DFT results

Ag₃CuIn₄ (Pmm2), (001) plane strained biaxially by -0.75%; DFT (PBE); calculated E_gap: 0.00 eV
Li₄Fe₃CoO₈ (R-3m); DFT (PBE); calculated E_gap: 0.00 eV
As₂Se₃, 2D sheet; HSE06@PBE (remark: doubtful: the step to a band edge, which was taken from another method's bands, may not hold here); calculated E_gap: 1.23 eV
InGaSe₂ (R3m), (0001) plane strained biaxially by +1%; HSE06@PBE; calculated E_gap: 0.71 eV